{"compound": "CdZn3Te4", "space_group": "P3m1", "system": "+0.5% uniaxial strain along [0001]", "method": "r2SCAN", "computed minimum direct band gap [eV]": 1.306}
{"compound": "HgZn3S4", "space_group": "Pm", "system": "+3% biaxial strain in the (010) plane", "method": "r2SCAN", "computed minimum direct band gap [eV]": 1.246}
{"compound": "WS3", "space_group": "P4/ncc", "method": "HSE06@PBE", "computed minimum direct band gap [eV]": 1.334}
{"compound": "cubic GaN", "method": "GW (G₀W₀@LDA)", "computed minimum direct band gap [eV]": 2.778, "experiment": "band gap = 3.27 eV (zinc-blende, approximate value)"}